DFT results

In2S3 monolayer in the α-In2Se3 structural family, at -2% biaxial strain, in a form with sixfold metals and the middle anion moved along a lattice vector, on the polar form's lattice | r2SCAN (remark: not checked against measurements) | energy relative to the polar form -38.06 meV per 5-atom cell